crystal; symmetry; case; functional; remark; E_surf [J m-2]; observed
KLaHf2O6; Imm2; (100) surface, 5.9 Å film; SevenNet-0 (machine-learned potential); -; 0.85; -
cubic ReTe2 (rhenium ditelluride); Pa-3; (001) surface, 6.5 Å film; MACE-MPA-0 (machine-learned potential); -; 0.22; -
NaCl-type thorium monosulfide (110); -; 6.0 Å film; r2SCAN+SOC; doubtful: it includes the strain energy of another functional's geometry; 1.27; -
delta-Ni2Al3 (0001); -; 4.9 Å film; LDA; doubtful: it includes the strain energy of another functional's geometry; 1.87; -
orthorhombic MoWN2 (100); Imm2; 5.7 Å film; PBEsol; -; 2.13; -
monoclinic HgP4 (010); P21/c; 7.8 Å film; LDA; doubtful: it includes the strain energy of another functional's geometry; 0.81; -
hcp Fe; P63/mmc; (0001) surface, 3.8 Å film; r2SCAN; doubtful: it includes the strain energy of another functional's geometry; 3.01; Fe (Im-3m): mean surface energy = 1.95 J/m²
monoclinic GeSiO4 (001); P21; 14.1 Å film; SevenNet-0 (machine-learned potential); -; 1.44; -